Calculated properties

CHGNet 0.3.0 (machine-learned potential) gives a (110) slab of MoTa (I4/mmm) (4.8 Å film) a surface energy of 2.4 J/m2.

HSE06 predicts that the (110) surface of MgLa2O4 (Cmce) (10.0 Å film) has a surface energy of 1.3 J/m2.